First-principles data

Formula & Symmetry & Case & Functional & Remark & Result \\
\hline
TiTa4Mo & C2/m & +0.75% uniaxial strain along [100] & EAM (force field) & - & lowest ω$_{opt}$(Γ) (< 0 if imaginary) 81.05 cm^-1 \\
FrPdH$_{2}$ & Cmcm & - & PBEsol & - & bulk modulus B 21 GPa \\
YAuIn & P$\bar{6}$2m & - & r2SCAN & without LO-TO splitting & top zone-centre optical mode 170 cm^-1 \\
VNb$_{2}$ & I4/mmm & - & rev-vdW-DF2 & - & lowest ω$_{opt}$(Γ) (< 0 if imaginary) 169.7 cm^-1 \\
ZrTaVSi$_{6}$ & P2 & - & HSE06 & - & computed electronic band gap 0.00 eV \\
MgZnCd$_{2}$STe$_{3}$ & Pm & - & HSE06 & - & computed electronic band gap 1.35 eV \\
Cu$_{2}$ZnPbS$_{4}$ & I$\bar{4}$2m & - & PBEsol & doubtful & orientation-averaged phonon thermal conductivity at 300 K 7.919 W m⁻¹ K⁻¹; phonon thermal conductivity perpendicular to the c-axis at 300 K 8.702 W m⁻¹ K⁻¹; orientation-averaged phonon thermal conductivity at 300 K for isotopically pure material 8.015 W m⁻¹ K⁻¹ \\
Hg$_{4}$ZnS$_{5}$ & I$\bar{4}$m2 & - & HSE06 & - & computed electronic band gap 0.79 eV \\
BaSrTa2N2Se4 & I4mm & - & SevenNet-0 (machine-learned potential) & without LO-TO splitting & top zone-centre optical mode 1057 cm^-1 \\
Nb5Ga & Cmmm & - & PBEsol & - & formation energy per atom -0.14 eV/atom \\
AlGaP2O8 & C2 & - & HSE06 & without LO-TO splitting & top zone-centre optical mode 1240 cm^-1 \\
B2 RhIn & - & biaxially strained by -1% in the (001) plane & r²SCAN+rVV10 & - & DOS near E$_{F}$ (about ±0.2 eV) 0.424 states/eV per atom; average electron speed at the Fermi level 5.217 10⁵ m/s; energy difference ΔE with respect to the unstrained lattice -1.583 meV per atom; average in-plane stress (σ$_{xx}$ + σ$_{yy}$)/2 (tensile > 0) 0.872 GPa \\
HSbS$_{2}$ & C2/m & biaxially strained by +0.8% in the (010) plane & rVV10 & - & average volume per atom 21.9 Å3/atom \\
Ta$_{2}$CrMn$_{2}$Fe & C2/m & - & rVV10 & - & DOS near E$_{F}$ (about ±0.2 eV) 1.227 states/eV per atom; spin polarization near the Fermi level -9.29 %; largest local spin magnetic moment μ$_{spin}$ 1.378 Bohr magnetons \\
Cd3STe2 & P63mc & - & HSE06 & - & computed min. direct gap 1.015 eV \\
Nb$_{3}$Fe & C2/m & - & BEEF-vdW & - & DOS near E$_{F}$ (about ±0.4 eV) 0.951 states/eV per atom; spin polarization near the Fermi level 12.85 %; largest local spin magnetic moment μ$_{spin}$ 1.117 Bohr magnetons \\
La$_{2}$AuCuGe$_{2}$ & P3m1 & - & AM05 & - & DOS near E$_{F}$ (about ±0.2 eV) 0.418 states/eV per atom \\
Mg$_{2}$CdZnSe$_{4}$ & P$\bar{4}$m2 & - & r2SCAN & - & crystallographic density D$_{x}$ 4.332 g/cm3; average nearest-neighbor distance 2.545 Å; lattice constant a 4.182 Å; c 11.88 Å; mean distance d$_{avg}$ of the 4 nearest atoms from the Se site 2.566 Å \\
AgPbCl$_{3}$ & Pm & - & r2SCAN & - & lowest ω$_{opt}$(Γ) (< 0 if imaginary) 30.67 cm^-1; mean high-frequency relative permittivity 3.425; polarization-averaged long-wavelength refractive index 1.851 \\
AgCu$_{2}$I$_{4}$ & P$\bar{4}$2m & biaxially strained by -2.4% in the (001) plane & r²SCAN+SOC & doubtful: the average over energy may be far from the value at the Fermi level itself, and can even change the other way & DOS near E$_{F}$ (about ±0.2 eV) 0.641 states/eV per atom \\
BaNiSn3 & I4mm & - & PBEsol & - & formation energy per atom -0.55 eV/atom \\
Ag3Au2Zn & P4/mmm & on the lattice of Mg3Au2Zn & BLYP & - & computed electronic band gap 0.00 eV \\
CdBeZn$_{2}$S$_{4}$ & P3m1 & - & PBEsol+D3(BJ) & - & average volume per atom 18.7 Å3/atom \\
AlAsSiSe & P3m1 & - & RS-DDH & - & computed min. direct gap 2.186 eV \\